First-principles data

- cubic perovskite SrZrO3, under biaxial strain of +3% in the (111) plane: DFT-PBE hole conductivity effective mass (directional harmonic mean) 1.375 m₀, E_strained − E_unstrained 21.16 meV atom⁻¹, average in-plane normal stress (+ tensile, − compressive) 7.783 GPa
- InGa5N6 in Cm, under uniaxial strain of +3% in the [100] direction: PBE+D3(BJ) hole conductivity effective mass (directional harmonic mean) 0.365 m₀